Formula	Symmetry	Case	Theory	Remark	Result
Ag1 Ca2 I1 O6	R3	neutral calcium vacancy defect (site 2 of 2), 30-atom cell, chemical potentials of the pure elements	PBEsol	-	formation energy 8.71 eV
HfPtSe3Te	Cm	-	vdW-DF2	-	density of states within about 0.4 eV of the Fermi level 0.212 states/eV per atom
CaLa2SnN	P4/mmm	neutral Sn vacancy, 30-atom cell	r2SCAN	-	density of states within about 0.4 eV of the Fermi level 0.571 states/eV per atom
Au1 Br4 K2	P4/mmm	neutral bromine vacancy defect, 28-atom cell, chemical potentials of the pure elements	r2SCAN+D3(BJ)	-	formation energy 1.38 eV
Au1 Nb8	I4/mmm	(110) face, 6.8 Å thick film	HISS	-	work function 4.54 eV
V3Ir5	Amm2	-	MS1	-	density of states within about 0.4 eV of the Fermi level 0.771 states/eV per atom
delafossite AgAlO2	R-3m	Cr substituting for Ag, 7.69% Cr	r2SCAN	doubtful	largest spin moment on one atom 3.463 μB
Ru3 Ta1	R-3m	-	r2SCAN	-	density of states within about 0.4 eV of the Fermi level 1.048 states/eV per atom